DFT results

GGA-PBEsol predicts that a Ta3Re4Al(100) slab [I4/mmm, tetragonal] has a surface energy γ of 3.14 J/m^2.

r2SCAN+rVV10 predicts that a Cd6Te5S(101) slab [Cm, monoclinic] has a surface energy γ of 0.39 J/m^2.